Simulation summary

According to r²SCAN+rVV10, the etch step (*Si)3Si• + CH3Cl(g) → (*Si)3SiCl + CH3(g) (the dangling bond taking Cl from CH3Cl) on hydrogen-terminated silicon (111) with one Si-H bond per top-layer atom (supercell cross-section 1.15 nm²) has a Si-Cl distance at the transition state (a bond that the reaction forms) of 2.45 Å, a chlorine–carbon separation in the transition state for the bond that breaks of 2.02 Å and a TS imaginary frequency (lower bound) of 316 1/cm.